rev-vdW-DF2//r2SCAN+rVV10 predicts that the etch step Br2(g) → Br (on a further H) + Br (on a further Si), with the surface's Si-Si and Si-H parted, which frees HBr, with the surface's Si-H formed (the first reaction of Br2 near the Si-Si back bond of (*Si)2SiBr2; once the site has reacted with 1 HBr) on Si(111):H with one H per top Si (1.15 nm² cell) (remark: not checked against measurements) has an E_ads of the reactant prior to reaction (more negative = stronger binding) of -0.42 eV and an E(product) − E(separated reactants) of -0.10 eV.
harmonic transition-state theory on optB88-vdW//rev-vdW-DF2 gives Mo(OH)Cl4* → MoCl4* + OH* on Si-terminated Mo5Si3(110) (remark: the same calculation in rev-vdW-DF2 missed its lab check on barriers; a bond is so stretched that an adsorbate may be little more than its pieces) a log10 of the backward rate constant in site⁻¹ s⁻¹ at 300 °C and unit coverages of 6.3.
rev-vdW-DF2 predicts that Ru(CH3C(CH)C(CH2)CH3) adsorbed on Ru/Si-terminated CsCl-type RuSi(110) precovered with 14.4 Si per nm² (0.97 nm² cell) (remark: the surface itself rearranges; an adsorbed state may be short-lived) has a d(Ru_ads–Si_surf), shortest of 2.32 Å, a d(C_ads–Si_surf), shortest of 1.86 Å, a longest carbon-carbon bond length in the adsorbate of 1.52 Å and a longest Ru–C bond in the adsorbed species of 2.30 Å.
PBE0-D3(BJ)//ωB97X-D3(BJ) predicts that the gas-phase dissociative electron attachment e⁻ + MnCp(CO)(PF3) → MnCp(CO)⁻ + PF3 (remark: not checked against measurements; a ground state's spin is unsure) has a thermochemical reaction threshold ΔE(0 K) of 0.27 eV.